DFT results

Formula	Case	Theory	Remark	Result
reaction Al(Me-amd)(CH3)2* → Al(Me-amd)(CH3)* + CH3* on Rh(111)	Me-amd: N,N'-dimethylacetamidinate	optB88-vdW//rev-vdW-DF2	the same calculation in rev-vdW-DF2 missed its lab check	ETS − EIS, with the adsorbed reactant as initial state 0.28 eV; apparent activation energy relative to the gas-phase reactant -2.21 eV
the aqueous equilibrium [AgCl2]⁻ + Cl⁻ ⇌ [AgCl3]²⁻	-	ωB97M-V/C-PCM//B3LYP-D4 with no outer waters	the same calculation in ωB97M-V/SMD missed its lab check	log₁₀ K_bind (25 °C) -0.1